Computed values

The (010) surface plane of ruthenium iridium oxide RuIrO₄ in Cmmm (6.3 Å thick film) was studied in PBEsol+DMFT, where its largest screened d-shell local moment in the paramagnetic phase equals 0.356 μB, its maximum short-time (τ = 0) d-shell moment equals 1.478 μB and its quasi-particle mass in units of the bare band mass equals 1.288.
Bi-site Si (Si_{Bi}) in orthorhombic bismuth chromite (1 out of 8) was studied in PBEsol+DMFT (remark: not the ground state), where its largest screened d-shell local moment in the paramagnetic phase equals 2.912 μB and its maximum short-time (τ = 0) d-shell moment equals 3.051 μB.
Cd substituting for In in BaInCrF6 in P3m1 (1 in 6) was studied in PBEsol+DMFT, where its largest screened d-shell local moment in the paramagnetic phase equals 2.932 μB and its maximum short-time (τ = 0) d-shell moment equals 3.012 μB.
Within PBEsol+DMFT, the molybdenum manganese gallium carbide MoMnGaC in P6₃mc is found to have a largest screened d-shell local moment in the paramagnetic phase of 1.721 μB and a maximum short-time (τ = 0) d-shell moment of 2.496 μB.
the sodium lithium vanadium selenide NaLiV₂Se₄ in C2/m was studied in PBEsol+DMFT, where its largest screened d-shell local moment in the paramagnetic phase equals 0.176 μB and its maximum short-time (τ = 0) d-shell moment equals 1.921 μB.
Within PBEsol+DMFT, N-site C (C_{N}) (5-fold site) in calcium manganese nitride Ca₃MnN₃ in Cmcm (1 out of 12) is found to have a largest screened d-shell local moment in the paramagnetic phase of 2.039 μB and a maximum short-time (τ = 0) d-shell moment of 2.478 μB.
Within PBEsol+DMFT, the molybdenum platinum silicide MoPt₂Si₃ in Pmc2₁ is found to have a largest screened d-shell local moment in the paramagnetic phase of 0.080 μB, a maximum short-time (τ = 0) d-shell moment of 1.679 μB and a quasi-particle mass in units of the bare band mass of 1.038.
the lanthanum manganese rhodium germanide LaMnRhGe₂ in I-4m2 was studied in PBEsol+DMFT, where its largest screened d-shell local moment in the paramagnetic phase equals 2.874 μB and its maximum short-time (τ = 0) d-shell moment equals 3.196 μB.